Calculated properties

Ga2V3C in P4_132, no. 213, helium interstitial (He_i) by r²SCAN → binding energy of a single interstitial He atom -4.61 eV, ΔV_rel(He_i) 8.2 Å3, ΔM_tot of the cell on adding one He atom 0.00 Bohr magnetons
BeHg4Se5 in I-4, no. 82, helium interstitial (He_i) by r²SCAN+rVV10 → binding energy of a single interstitial He atom -0.37 eV, ΔV_rel(He_i) 3.1 Å3, ΔM_tot of the cell on adding one He atom 0.00 Bohr magnetons